First-principles data

tetragonal Mo₃Ru₄Ti (I4/mmm) by PET-OMat-S (machine-learned potential) -> Voigt–Reuss–Hill shear modulus 52.81 GPa, isotropic Young's modulus in the Voigt–Reuss–Hill (VRH) scheme 147.7 GPa, C11 295.4 GPa, C12 195.1 GPa, C13 233.7 GPa, C33 276.7 GPa
trigonal Mo₃IrPtAl₃ (P3), P3 order with 58% unlike pairs by HSE03 (remark: doubtful: it includes the strain energy of another functional's geometry) -> energy relative to the R3 ordering -7.534 meV per atom